First-principles data

ScBN2 (space group I41/amd) (at 5 GPa) was studied in DFT (PBE), where its enthalpy difference with respect to the P3m1 structure equals -95.76 meV atom⁻¹.
Within DFT (PBE), rhombohedral CdMnTe2 (space group #160) (pressurized to 1.5 GPa) (remark: doubtful: it includes the strain energy of another functional's geometry) is found to have an enthalpy difference with respect to the P3m1 structure of -3.40 meV atom⁻¹.
Within MS2, orthorhombic CuAsO2 (space group #71) (pressurized to 4 GPa) (remark: doubtful: it includes the strain energy of another functional's geometry) is found to have an enthalpy difference with respect to the P3m1 structure of -108.8 meV atom⁻¹.
rhombohedral ordered ZnS0.5Se0.5 (space group #160) (pressurized to 3 GPa) was studied in DFT (PBE), where its enthalpy difference with respect to the P3m1 structure equals -1.91 meV atom⁻¹.